Q: What does DFT (LDA) give for triclinic ordered InSe0.5S0.5 (P1) (remark: doubtful: it includes the strain energy of another functional's geometry)?
A: The energy of mixing from InSe and InS in the C2/m structure is 7.467 meV/atom.